First-principles data

Task: estimate the r2SCAN result for ordered Ta<sub>1.5</sub>Nb<sub>1.5</sub>Ru [#71].
Answer: mean Bader basin volume (Ta) 16.6 Å³, mean Bader basin volume (Nb) 15.4 Å³ and mean Bader basin volume (Ru) 19.3 Å³